Calculated properties

| Formula | Symmetry | System | Theory | Remark | Result |
|---|---|---|---|---|---|
| fluorinated monoclinic HfO2(001), with 7.6 bridging F per nm² | - | F atom (bonded to Si; one of 2 alike) of intact adsorbed SiF4, coverage 0.95 per nm² | r2SCAN ΔSCF on r2SCAN+rVV10 geometries | not checked against measurements; one of several forms of this termination; the surface is metastable, as it has a lower form; at best metastable, as a reacted form is lower | core-level F 1s binding-energy shift (relative to F bonded to Si in gaseous SiF4) -2.39 eV; initial-state part of the F 1s shift (relative to F bonded to Si in gaseous SiF4) -1.00 eV; final-state (screening) part of the F 1s shift (relative to F bonded to Si in gaseous SiF4) -1.39 eV |
| bare Co(0001) | - | F atom (bonded to W) of intact adsorbed WF6, coverage 1.19 per nm² | PBEsol ΔSCF on r2SCAN+rVV10 geometries | not checked against measurements; partly dissociated, with a bond stretched by over 18% | core-level F 1s binding-energy shift (relative to F bonded to W in gaseous WF6, after adding the adsorbate-free surface's work function) -4.38 eV |
| hydroxylated α-cristobalite SiO$_{2}$(101) (single silanols, 4.9 OH/nm²) | - | F atom (in ClF2; bonded to Cl; F-Cl 1.64 Å) of reacted ClF3 (split into ClF2HO (with OH from the slab, with no bond to the surface) and F (on Si)), surface concentration Γ = 0.61 nm⁻² | HSE06 ΔSCF on r2SCAN+rVV10 geometries | not checked against measurements; other products may be lower; less sure, as electrons probably drifted into a level that the hole pulls down | core-level F 1s binding-energy shift (relative to F bonded to Cl in gaseous ClF3, a mean over 3 such atoms) -0.60 eV |
| adsorbate-free wurtzite-type ZnO(10-10) | - | F atom (in C5HF6O2; bonded to C; one of 6 alike) of reacted hexafluoroacetylacetone (enol) (split into C5HF6O2 (on Zn) and H (on O)), surface concentration Γ = 0.75 nm⁻² | HSE06 ΔSCF on r2SCAN+rVV10 geometries | not checked against measurements; other products may be lower | core-level F 1s binding-energy shift (relative to F bonded to C in gaseous Hhfac, a mean over 6 such atoms) -1.40 eV |
| bare Al(111) | - | F atom (bonded to Al of the surface) of the adsorbed product of the step WF6 → WF5* + F*, coverage 0.91 per nm² | r2SCAN ΔSCF on r2SCAN+rVV10 geometries | not checked against measurements; the product may have lower forms | core-level F 1s binding-energy shift (relative to F bonded to W in gaseous WF6, after adding the adsorbate-free surface's work function) -5.67 eV; initial-state part of the F 1s shift (relative to F bonded to W in gaseous WF6, after adding the adsorbate-free surface's work function) -3.57 eV; final-state (screening) part of the F 1s shift (relative to F bonded to W in gaseous WF6, after adding the adsorbate-free surface's work function) -2.10 eV |
| A-type lanthana | - | defect pair of F substituting for O and Si substituting for La, charge 0, on the O site with 4 La at 2.37 to 2.45 Å, atom: F with 3 La at 2.46 to 2.50 Å and 3 O at 2.80 to 3.08 Å, part of the defect | r2SCAN ΔSCF | such values missed their lab check, which had only other elements | core-level F 1s binding-energy shift (relative to F on O's site at charge +1) -0.71 eV; initial-state part of the F 1s shift (relative to F on O's site at charge +1) -0.73 eV; final-state (screening) part of the F 1s shift (relative to F on O's site at charge +1) 0.02 eV |
| adsorbate-free (100) surface of Si$_{0.5}$Ge$_{0.5}$ with p(2×2)-ordered tilted dimers | - | F atom (bonded to Si of the surface) of reacted SiF4 (split into F3Si (on Ge) and F (on Si)), surface concentration Γ = 0.82 nm⁻² | r2SCAN ΔSCF on r2SCAN+rVV10 geometries | not checked against measurements; one random arrangement of the alloy; other products may be lower | core-level F 1s binding-energy shift (relative to F bonded to Si in gaseous SiF4) -4.17 eV; initial-state part of the F 1s shift (relative to F bonded to Si in gaseous SiF4) -1.03 eV; final-state (screening) part of the F 1s shift (relative to F bonded to Si in gaseous SiF4) -3.14 eV |
| bare bixbyite Y2O3(111) | - | F atom (in F5Mo; bonded to Mo; F-Mo 1.86 Å) of reacted MoF6 (split into F5Mo (on O and Y) and F (on Y)), coverage 0.52 per nm² | PBEsol ΔSCF on r2SCAN+rVV10 geometries | not checked against measurements; other products may be lower; less sure, as electrons probably drifted into a level that the hole pulls down | core-level F 1s binding-energy shift (relative to F bonded to Mo in gaseous MoF6) -3.50 eV |
| clean Ir(111) surface | - | F atom (bonded to S; F-S 1.57 Å; one of 2 alike) of intact adsorbed SF4, surface concentration Γ = 0.98 nm⁻² | RPBE ΔSCF on r2SCAN+rVV10 geometries | not checked against measurements; at best metastable, as a reacted form is lower | core-level F 1s binding-energy shift (relative to F bonded to S in gaseous SF4, F-S 1.56 Å, after adding the adsorbate-free surface's work function) -3.19 eV |
| pristine TiN(100) | - | F atom (bonded to C; one of 6 alike) of intact adsorbed hexafluoroacetylacetone (enol), surface concentration Γ = 0.86 nm⁻² | RPBE ΔSCF on r2SCAN+rVV10 geometries | not checked against measurements; at best metastable, as a reacted form is lower | core-level F 1s binding-energy shift (relative to F bonded to C in gaseous Hhfac, a mean over 6 such atoms, after adding the adsorbate-free surface's work function) -3.68 eV |
| pristine MgO(100) | - | F atom (in C4F5; bonded to C; F-C 1.37 Å) of reacted hexafluorobutadiene (split into C4F5 (on Mg and O) and F (on Mg)), surface concentration Γ = 0.71 nm⁻² | r2SCAN ΔSCF on r2SCAN+rVV10 geometries | not checked against measurements; other products may be lower | core-level F 1s binding-energy shift (relative to F bonded to C in gaseous C4F6, F-C 1.31 Å) -3.51 eV; initial-state part of the F 1s shift (relative to F bonded to C in gaseous C4F6, F-C 1.31 Å) -2.34 eV; final-state (screening) part of the F 1s shift (relative to F bonded to C in gaseous C4F6, F-C 1.31 Å) -1.17 eV |
| bare C54-TiSi2(001) | - | F atom (bonded to Si, and to Ti of the surface) of intact adsorbed SiF2, coverage 0.64 per nm² | PBEsol ΔSCF on r2SCAN+rVV10 geometries | not checked against measurements; the thin slab distorts; the surface is metastable, as it has a lower form; a bond of the surface opens | core-level F 1s binding-energy shift (relative to F bonded to Si in gaseous SiF2, after adding the adsorbate-free surface's work function) -3.39 eV |
| p(2×1)-O/W(110) (0.5 ML, threefold hollow) | - | F atom (in F5Mo; bonded to Mo; F-Mo 1.82 Å) of reacted MoF6 (split into F5Mo (on O and W) and F (on W)), surface concentration Γ = 0.88 nm⁻² | r2SCAN ΔSCF on r2SCAN+rVV10 geometries | not checked against measurements; other products may be lower | core-level F 1s binding-energy shift (relative to F bonded to Mo in gaseous MoF6, after adding the adsorbate-free surface's work function) -3.68 eV; initial-state part of the F 1s shift (relative to F bonded to Mo in gaseous MoF6, after adding the adsorbate-free surface's work function) -0.64 eV; final-state (screening) part of the F 1s shift (relative to F bonded to Mo in gaseous MoF6, after adding the adsorbate-free surface's work function) -3.04 eV |
| hydroxylated monoclinic ZrO2(-111), with 4.5 bridging OH per nm² | - | F atom (bonded to C; one of 7 alike) of intact adsorbed octafluorocyclobutane, coverage 0.75 per nm² | HSE06 ΔSCF on r2SCAN+rVV10 geometries | not checked against measurements | core-level F 1s binding-energy shift (relative to F bonded to C in gaseous C4F8) -0.51 eV |
| (0001)-oriented α-Al$_{2}$O$_{3}$ with its surface hydroxylated to 15.3 bridging OH per nm² | - | F atom (in a molecule with no bond to the surface; bonded to C; one of 6 alike) of intact adsorbed hexafluoroacetylacetone (enol), surface concentration Γ = 0.73 nm⁻² | r2SCAN ΔSCF on r2SCAN+rVV10 geometries | not checked against measurements; at best metastable, as a reacted form is lower; less sure, as electrons probably drifted into a level that the hole pulls down | core-level F 1s binding-energy shift (relative to F bonded to C in gaseous Hhfac, a mean over 6 such atoms) -0.99 eV; final-state (screening) part of the F 1s shift (relative to F bonded to C in gaseous Hhfac, a mean over 6 such atoms) -0.82 eV |
| bare AlN(10-10) | - | F atom (in C5H2F5O2; bonded to C, and to Al of the surface) of reacted hexafluoroacetylacetone (enol) (split into C5H2F5O2 (on Al and N) and F (on Al)), coverage 1.08 per nm² | r2SCAN ΔSCF on r2SCAN+rVV10 geometries | not checked against measurements; other products may be lower | core-level F 1s binding-energy shift (relative to F bonded to C in gaseous Hhfac, a mean over 3 such atoms) -1.43 eV; initial-state part of the F 1s shift (relative to F bonded to C in gaseous Hhfac, a mean over 3 such atoms) 0.49 eV; final-state (screening) part of the F 1s shift (relative to F bonded to C in gaseous Hhfac, a mean over 3 such atoms) -1.92 eV |
| clean Mo(110) surface | - | F atom (bonded to Ta) of intact adsorbed TaF5, surface concentration Γ = 0.89 nm⁻² | RPBE ΔSCF on r2SCAN+rVV10 geometries | not checked against measurements; partly dissociated, with a bond stretched by over 18% | core-level F 1s binding-energy shift (relative to F bonded to Ta in gaseous TaF5, a mean over 5 such atoms, after adding the adsorbate-free surface's work function) -3.80 eV |
| pristine GaAs(110) | - | F atom (bonded to 2 Ga of the surface) of reacted SF6 (split into F3S (with no bond to the surface) and 3 × F (on Ga)), surface concentration Γ = 0.74 nm⁻² | r2SCAN ΔSCF on r2SCAN+rVV10 geometries | not checked against measurements; other products may be lower | core-level F 1s binding-energy shift (relative to F bonded to S in gaseous SF6) -5.26 eV; initial-state part of the F 1s shift (relative to F bonded to S in gaseous SF6) -1.80 eV; final-state (screening) part of the F 1s shift (relative to F bonded to S in gaseous SF6) -3.46 eV |
| amorphous InGaZnO$_{4}$ surface with OH at an areal density of 6.9 nm⁻² | - | F atom (in a molecule with no bond to the surface; bonded to H; accepting 2 H bonds from O, donating an H bond to O) of intact adsorbed HF, surface concentration Γ = 0.86 nm⁻² | HSE06 ΔSCF on r2SCAN+rVV10 geometries | not checked against measurements; one small patch, and a learned potential made the glass; the surface is metastable, as it has a lower form; at best metastable, as a reacted form is lower; a bond of the surface opens | core-level F 1s binding-energy shift (relative to F bonded to H in gaseous HF) -4.92 eV |
| hydroxylated (001) face of anatase-phase TiO$_{2}$ bearing 4.7 terminal OH groups per square nanometer | - | F atom (bonded to Ti of the surface; one of 2 alike) of reacted F2 (split into 2 × F (on Ti)), surface concentration Γ = 0.78 nm⁻² | r2SCAN ΔSCF on r2SCAN+rVV10 geometries | not checked against measurements; the real surface's full reconstruction is left out; other products may be lower | core-level F 1s binding-energy shift (relative to F bonded to F in gaseous F2) -7.10 eV; initial-state part of the F 1s shift (relative to F bonded to F in gaseous F2) -3.53 eV; final-state (screening) part of the F 1s shift (relative to F bonded to F in gaseous F2) -3.57 eV |
| bare Rh(111) | - | F atom (in F4W; bonded to W; one of 4 alike) of the adsorbed product of the step WF5* → WF4* + F* (earlier: WF6 dissociates at its bond to F), coverage 1.01 per nm² | PBEsol ΔSCF on r2SCAN+rVV10 geometries | not checked against measurements; the product may have lower forms | core-level F 1s binding-energy shift (relative to F bonded to W in gaseous WF6, after adding the adsorbate-free surface's work function) -3.49 eV |
| 4H-silicon carbide | P6$_{3}$mc | defect pair of Be substituting for Si and F substituting for C, 4H polytype, charge +1, on the C site with 4 Si at 1.89 Å and the Si site with 4 C at 1.89 to 1.90 Å, atom: F with 2 Si at 1.91 to 1.92 Å, part of the defect | HSE06 ΔSCF on r2SCAN geometries | such values missed their lab check, which had only other elements | core-level F 1s binding-energy shift (relative to F on C's site at charge +1) 0.28 eV |
| pristine NiAl(110) | - | F atom (bonded to Ta; one of 3 alike) of intact adsorbed TaF5, surface concentration Γ = 1.08 nm⁻² | PBEsol ΔSCF on r2SCAN+rVV10 geometries | not checked against measurements | core-level F 1s binding-energy shift (relative to F bonded to Ta in gaseous TaF5, a mean over 5 such atoms, after adding the adsorbate-free surface's work function) -3.32 eV |
| hydroxylated bixbyite In2O3(111), with 3.4 bridging OH per nm² | - | F atom (in C5HF6O2; bonded to C; one of 6 alike) of reacted hexafluoroacetylacetone (enol) (split into C5HF6O2 (on In) and H (on O)), coverage 0.56 per nm² | r2SCAN ΔSCF on r2SCAN+rVV10 geometries | not checked against measurements; other products may be lower | core-level F 1s binding-energy shift (relative to F bonded to C in gaseous Hhfac, a mean over 6 such atoms) -1.94 eV; initial-state part of the F 1s shift (relative to F bonded to C in gaseous Hhfac, a mean over 6 such atoms) -0.79 eV; final-state (screening) part of the F 1s shift (relative to F bonded to C in gaseous Hhfac, a mean over 6 such atoms) -1.15 eV |
| gaseous chlorine monofluoride (ClF) | - | F atom (bonded to Cl), free molecule | CCSD(T) with a fixed core hole on r2SCAN+rVV10 geometries | - | core-level F 1s binding-energy shift (relative to F bonded to H in gaseous HF) -0.08 eV |
| clean Si-Co-Si trilayer-terminated CoSi$_{2}$(111) | - | F atom (in FS; bonded to S) of reacted SF4 (split into FS (on Co and Si) and 3 × F (on Si)), surface concentration Γ = 0.91 nm⁻² | PBEsol ΔSCF on r2SCAN+rVV10 geometries | not checked against measurements; other products may be lower | core-level F 1s binding-energy shift (relative to F bonded to S in gaseous SF4, a mean over 4 such atoms, after adding the adsorbate-free surface's work function) -4.29 eV |
| bare β-Si3N4(0001) | - | F atom (in F4Mo; bonded to Mo, and to Si of the surface) of reacted MoF6 (split into F3Mo (on N) and 3 × F (on Si)), coverage 0.67 per nm² | r2SCAN ΔSCF on r2SCAN+rVV10 geometries | not checked against measurements; the surface is metastable, as it has a lower form; other products may be lower | core-level F 1s binding-energy shift (relative to F bonded to Mo in gaseous MoF6) -0.49 eV; initial-state part of the F 1s shift (relative to F bonded to Mo in gaseous MoF6) 0.15 eV; final-state (screening) part of the F 1s shift (relative to F bonded to Mo in gaseous MoF6) -0.64 eV |
| clean Pt(111) surface | - | F atom (bonded to Pt of the surface; one of 2 alike) of reacted NF3 (split into FN (on Pt) and 2 × F (on Pt)), surface concentration Γ = 0.94 nm⁻² | RPBE ΔSCF on r2SCAN+rVV10 geometries | not checked against measurements; other products may be lower | core-level F 1s binding-energy shift (relative to F bonded to N in gaseous NF3, after adding the adsorbate-free surface's work function) -7.62 eV |
| bixbyite scandia | - | defect pair of F substituting for O and F substituting for O, charge 0, atom: F with 4 Sc at 2.06 to 2.66 Å, 1 F at 2.35 Å and 2 O at 2.59 to 2.66 Å, part of the defect | HSE06 ΔSCF on r2SCAN geometries | such values missed their lab check, which had only other elements | core-level F 1s binding-energy shift (relative to F on O's site at charge +1) -0.79 eV |